RuP3 (space group P-1), (001) surface, 18.1 Å film by SOGGA (remark: doubtful: it includes the strain energy of another functional's geometry) => surface energy σ 2.00 J m-2
Hf6 In2 N1 (space group P-3m1, No. 164), (0001) face, 15.3 Å film by PBEsol => surface energy σ 1.89 J m-2
HgZnSeTe (space group Pmn21), (100) surface, 4.3 Å film by HSE06 (remark: doubtful: it includes the strain energy of another functional's geometry) => surface energy σ 0.13 J m-2
Al4 Ni3 Ti1 (space group I4/mmm, No. 139), (100) face, 7.7 Å film by MEAM (force field) => surface energy σ 1.55 J m-2
ordered LiBa0.5Ca0.5P (space group P-3m1, No. 164), (11-20) face, 6.6 Å film by PET-MAD-S 1.6+D3(BJ) (machine-learned potential) => surface energy σ 1.00 J m-2
NbMo2 (space group I4/mmm), (110) surface, 9.0 Å film by HSE06 (remark: doubtful: it includes the strain energy of another functional's geometry) => surface energy σ 3.05 J m-2
Al1 Hf1 Ni1 (space group P-62m, No. 189), (10-10) face, 5.9 Å film by PET-OMat-S (machine-learned potential) => surface energy σ 2.08 J m-2
O1 S1 U1 (space group P4/nmm, No. 129), (100) face, 3.7 Å film by MACE-MPA-0 (machine-learned potential) => surface energy σ 0.48 J m-2
F1 La1 O4 Te1 (space group C2/m, No. 12), (110) face, 11.8 Å film by r2SCAN+D3(BJ)-ATM => surface energy σ 0.61 J m-2
ZrAg2 (space group I4/mmm), (100) surface, 7.0 Å film by PET-OMAD-S (machine-learned potential) => surface energy σ 1.78 J m-2
Mg4PdAu2 (space group R-3m), (0001) surface, 14.6 Å film by r2SCAN+SOC => surface energy σ 0.87 J m-2
CoPd3Ni3 (space group Imm2), (010) surface, 8.9 Å film by r2SCAN (remark: doubtful: it includes the strain energy of another functional's geometry) => surface energy σ 2.02 J m-2
Cl2 I1 Na1 (space group P63/mmc, No. 194), (10-10) face, 7.6 Å film by vdW-DF3-opt2 (remark: doubtful: it includes the strain energy of another functional's geometry) => surface energy σ 0.15 J m-2
tetragonal scheelite BiVO4 (space group I41/a, No. 88), (101) face, 4.7 Å film by HISS (remark: doubtful: it includes the strain energy of another functional's geometry) => surface energy σ 0.14 J m-2
Nb4 Ru1 V1 (space group P4/mmm, No. 123), (110) face, 11.2 Å film by PET-OMat-S (machine-learned potential) => surface energy σ 2.17 J m-2
Cu1 Ga1 Zr1 (space group F-43m, No. 216), (110) face, 8.4 Å film by PET-OMAD-S (machine-learned potential) => surface energy σ 1.91 J m-2